DFT results

Mo6Cu7 (R-3m), +2% biaxial strain in the (0001) plane | PBEsol | near-Fermi-level density of states (DOS, window half-width ≈ 0.4 eV): 0.828 states/eV per atom | strain energy per atom: 12.29 meV per atom | average in-plane normal stress (+ tensile, − compressive): 7.595 GPa
WMoSe₄, nanosheet, lattice parameters set to WMoS₄ values | PBE | mean nearest-neighbour (NN) spacing: 2.520 Å | vertical distance between the top and bottom atoms: 3.448 Å | ⟨dNN⟩ (Se site, 3-fold coordination): 2.521 Å